According to r²SCAN, a carbon dopant on an aluminum site in CuAu-I Ga0.5Al0.5As (chemically ordered alloy) has a distance between C and its nearest neighbor As in the +1 charge state of 2.10 angstrom, a distance of the C atom from the lattice site, charge +1 of 0.01 angstrom, a distance between C and its nearest neighbor As in the 0 charge state of 2.14 angstrom, a distance of the C atom from the lattice site, charge 0 of 0.01 angstrom, a distance between C and its nearest neighbor As in the -1 charge state of 2.00 angstrom and a distance of the C atom from the lattice site, charge -1 of 1.15 angstrom.